DFT (r2SCAN) predicts that OPbYb3 (space group Pm-3m) has a computed E_g^SOC of 0.00 eV. DFT (r2SCAN) predicts that Ag3Au4Sn (space group I4/mmm) has a computed E_g^SOC of 0.00 eV. DFT (r2SCAN) gives CaAu4Si2 (space group Cmmm) a computed E_g^SOC of 0.00 eV. hybrid DFT (HSE06) predicts that β-Cu3Sb has a computed E_g^SOC of 0.00 eV. DFT (r2SCAN) predicts that Fe8Hf3W (space group R3m) has a computed E_g^SOC of 0.00 eV. DFT (r2SCAN) predicts that Y3Mg3Ir2Al (space group P-62m) has a computed E_g^SOC of 0.00 eV. DFT (r2SCAN) gives AuGa2Pd9 (space group P4/mmm) a computed E_g^SOC of 0.00 eV. hybrid DFT (HSE06) gives HfTiSi2 (space group Pmn21) a computed E_g^SOC of 0.00 eV.